First-principles data

With SOGGA, we obtain for tetragonal ordered Mg₀.₅Cd₀.₅S in I4̄2d a formation enthalpy of -0.96 eV atom⁻¹.
With r2SCAN meta-GGA, we obtain for WC-type TaC a mean density of states in a window of roughly ±0.4 eV centred on EF of 0.722 states/eV per atom.
Calculations on MoTeSeF in P2/m (1 + 1 superlattice) with PET-MAD-S 1.6 (machine-learned potential) (remark: doubtful: the cells may differ in a second way, such as a distortion that only some of them made, so their differences needn't come from the stated change) yield a formation enthalpy of -0.69 eV atom⁻¹.
Calculations on tetragonal Ag2 Cd1 Pd1 Y4 in P4/mmm ((1+1) SL) with GGA-PBEsol yield a mean density of states in a window of roughly ±0.4 eV centred on EF of 0.742 states/eV per atom.
Calculations on orthorhombic Mo1 Nb1 W6 in Pmmm ((1+1) SL) with r2SCAN meta-GGA yield a volume per atom of 16.1 Å3/atom.
With WC, we obtain for tetragonal Mg1 Si1 Zn1 in P4₂/mmc ((1+1) SL) a mean density of states in a window of roughly ±0.4 eV centred on EF of 0.195 states/eV per atom.
With GGA-PBEsol, we obtain for monoclinic La1 O8 Ta2 Y1 in P2/c ((2+2) SL) a volume per atom of 12.8 Å3/atom.
Calculations on tetragonal ordered TaZrInAl₀.₅Ga₀.₅ in P4mm ((3+3) SL) with GGA-PBEsol yield a volume per atom of 18.6 Å3/atom.